Calculated properties

At the RPBE//rev-vdW-DF2 level, SiBr2N(CH3)2 adsorbed on Si-terminated C49-TiSi2(021) (axes a < c < b) (remark: the same calculation in rev-vdW-DF2 missed its lab check; some starts fell apart, so it may be short-lived) shows a formation energy referenced to gas-phase CH4, NH3, SiH4, HBr and H2 of 0.65 eV. At the r2SCAN+rVV10//rev-vdW-DF2 level, CH2C adsorbed on Si-terminated MnP-type RhSi(011) (axes b < a < c) (remark: the same calculation in rev-vdW-DF2 missed its lab check) shows a formation energy ΔE_f with respect to gaseous CH4 and H2 of 3.00 eV.